Computed values

| Formula | Symmetry | Functional | Surface energy of the most stable facet and termination [J/m^2] | WF of the most easily formed facet in its most stable termination [eV] |
|---|---|---|---|---|
| orthorhombic Sc5Te2 | Cmcm | r²SCAN+rVV10 | 0.56 | 3.71 |